First-principles data

Calculations on a Zn atom (bonded to 4 O; 3.64 Å from the defect) at an O vacancy holding one H (charge +1; as H on metal; the missing O was bonded to 1 Ga and 3 Zn; nearest metals Zn at 1.7 Å, Zn at 2.0 Å, Ga at 2.1 Å, Zn at 2.9 Å and Ga at 3.4 Å) in amorphous Ga-Zn mixed oxide with a molar Ga-to-Zn ratio of 1:1 with LAK on r2SCAN geometries (remark: such values missed their lab check; a learned potential made the glass; the sign means little, as η is near 1) yield a quadrupole coupling C_Q of ⁶⁷Zn of 28.5 MHz.